Calculated properties

HSE06 gives a neutral missing Ga atom (v_Ga) in Ga2Hf5Ir [Fmmm] (32 atoms/cell) a mean density of states in a window of roughly ±0.4 eV centred on EF of 0.770 states/eV per atom.
LDA predicts that a neutral Ti-on-Rh antisite defect (Ti_Rh) in Rh3Ti4 [R-3] (28 atoms/cell) has a mean density of states in a window of roughly ±0.4 eV centred on EF of 1.056 states/eV per atom.
WC predicts that a neutral native B interstitial (B_i) in BMgRh3 [Amm2] (30 atoms/cell) has a mean density of states in a window of roughly ±0.4 eV centred on EF of 0.598 states/eV per atom.
r2SCAN gives Pb substituting for Mo in Zr6MoAg [C2/m] (1 in 4) a mean density of states in a window of roughly ±0.4 eV centred on EF of 1.006 states/eV per atom.
PBEsol predicts that Pb substituting for In (next to 3 Cu, 3 In and 8 Ni) in Ni5Cu3In4 [P3m1] (1 in 12) has a mean density of states in a window of roughly ±0.4 eV centred on EF of 0.563 states/eV per atom.
r2SCAN+SOC predicts that AsLaNZn [P63mc] has a mean density of states in a window of roughly ±0.4 eV centred on EF of 0.759 states/eV per atom.
HSEsol predicts that Mo4Ta [I4/mmm] has a mean density of states in a window of roughly ±0.4 eV centred on EF of 0.346 states/eV per atom.
PBEsol predicts that substitutional Sr on the Rb site (Sr_Rb) in F2Rb [I4/mmm] (substitution level 1/8) has a mean density of states in a window of roughly ±0.4 eV centred on EF of 0.899 states/eV per atom.
PBEsol+D3(BJ) predicts that substitutional Ge on the S site (Ge_S) in AsCu3S4 [P-43m] (substitution level 1/16) (remark: doubtful: the average over energy may be far from the value at the Fermi level itself, and can even change the other way) has a mean density of states in a window of roughly ±0.4 eV centred on EF of 0.382 states/eV per atom.
HISS gives a neutral missing Al atom (v_Al) (site 1 of 6) in Al6NbNi3Ta2 [Cm] (36 atoms/cell) a mean density of states in a window of roughly ±0.4 eV centred on EF of 0.439 states/eV per atom.
HSE06 gives La substituting for Ca in CaGa4 [I4/mmm] (1 in 9) a mean density of states in a window of roughly ±0.4 eV centred on EF of 0.201 states/eV per atom.
HSE06 gives BaPd6Sb4 [P-6m2] a mean density of states in a window of roughly ±0.4 eV centred on EF of 0.375 states/eV per atom.
HSE12s gives a neutral missing Pt atom (v_Pt) in Cu6Pt [R-3m] (28 atoms/cell) a mean density of states in a window of roughly ±0.4 eV centred on EF of 0.215 states/eV per atom.
r2SCAN predicts that Al substituting for Ti in B11 TiAu [P4/nmm] (1 in 16) has a mean density of states in a window of roughly ±0.4 eV centred on EF of 0.566 states/eV per atom.
HSE12s gives Y6SiTe3S2 [C2/m] a mean density of states in a window of roughly ±0.4 eV centred on EF of 0.327 states/eV per atom.
r2SCAN predicts that CRh2RuY [P4/mmm] (remark: doubtful: the average over energy may be far from the value at the Fermi level itself, and can even change the other way) has a mean density of states in a window of roughly ±0.4 eV centred on EF of 0.528 states/eV per atom.
PBEsol gives ordered W0.6Mo0.4Si2 [I4/mmm] a mean density of states in a window of roughly ±0.4 eV centred on EF of 0.127 states/eV per atom.
r2SCAN+rVV10 predicts that Mo2Sb3 [C2/m] (remark: doubtful: the average over energy may be far from the value at the Fermi level itself, and can even change the other way) has a mean density of states in a window of roughly ±0.4 eV centred on EF of 0.452 states/eV per atom.
rev-vdW-DF2 predicts that a neutral Bi-on-Sb antisite defect (Bi_Sb) in BiSbSc2 [R-3m] (28 atoms/cell) has a mean density of states in a window of roughly ±0.4 eV centred on EF of 0.228 states/eV per atom.
HSE12s predicts that substitutional Cr on the Mn site (Cr_Mn) in C38-type manganese aluminum germanide (substitution level 1/8) has a mean density of states in a window of roughly ±0.4 eV centred on EF of 0.259 states/eV per atom, a spin polarisation of the electronic states near the Fermi level of -19.52 %, a total spin moment ms of the cell of 27.84 μB and a highest spin moment of any atom of 3.860 μB.
r2SCAN predicts that substitutional Cu on the Ti site (Cu_Ti) in Ti2C (dititanium carbide) [I41/amd] (substitution level 1/16) has a mean density of states in a window of roughly ±0.4 eV centred on EF of 0.604 states/eV per atom.
WC gives TiRh3 [Pm-3m] a mean density of states in a window of roughly ±0.4 eV centred on EF of 0.908 states/eV per atom.
r2SCAN predicts that CaLa2Ir [R3m] has a mean density of states in a window of roughly ±0.4 eV centred on EF of 0.961 states/eV per atom.
HSE06 predicts that Au substituting for Pd in PdCuIn4 [I422] (25% Au) has a mean density of states in a window of roughly ±0.4 eV centred on EF of 0.337 states/eV per atom.